First-principles data

We ran DFT-r2SCAN on Ir at the Cu/β-Si3N4 coincidence phase boundary, (111) plane of Cu against (0001) plane of β-Si3N4 (area per solute 0.50 nm², supercell with 9:1 surface cells, rotation angle 0°, in-plane strains in Si3N4 of -0.3% and -0.3%) (remark: not checked against measurements; an idealized interface, with no sites tried inside the Si3N4; the conductor would break within itself first; the fracture surfaces are metastable; includes a transfer of charge that parted faces wouldn't have) and found that its ΔE_seg^s, bulk Cu substitutional site → Si3N4 fracture surface (negative if segregation is favored) is 1.20 eV.
When Ta at the coincidence boundary between Cu (111) and 3C-SiC (-1-1-1) terminated by C (area per solute 0.72 nm², supercell with 13:9 surface cells, rotation angle 13.9°, in-plane strains in SiC of -1.4% and -1.4%) is calculated with DFT-r2SCAN (remark: not checked against measurements; an idealized interface, with no sites tried inside the SiC; includes a transfer of charge that parted faces wouldn't have), the ΔE_seg^s, bulk Cu substitutional site → SiC fracture surface (negative if segregation is favored) is -2.42 eV.
When Bi at a Σ = 13 (431)[-111] symmetric tilt GB in face-centred cubic Cu (solute coverage of one atom per 0.98 nm²) is calculated with DFT-r2SCAN (remark: not checked against measurements), the segregation energy to the free surface, referenced to a substitutional solute in bulk Cu, most favourable site on either fracture surface (negative favours segregation) is -3.28 eV.